Simulation summary

## Ca₂MnFeO₅ [Ima2]
r2SCAN+U results
crystal density: 4.07 g/cm^3

## LiAg₂BiNiO₅ [Cmcm]
r2SCAN+U results
crystal density: 7.00 g/cm^3
energy above the convex hull of competing phases: 9 meV atom⁻¹

## LiMgBN2 [R3m]
r2SCAN results
crystal density: 2.06 g/cm^3
energy above the convex hull of competing phases: 16 meV atom⁻¹
E_coh per atom: 4.87 eV/atom
experimental value: LiMgBN2 (tetragonal): density 1.81 g/cm³ (X-ray density)

## Gd₂MgGe₂ [P4/mbm]
r2SCAN results
crystal density: 7.00 g/cm^3
E_coh per atom: 4.34 eV/atom
electronic DOS g(E_F): 0.25 per eV per atom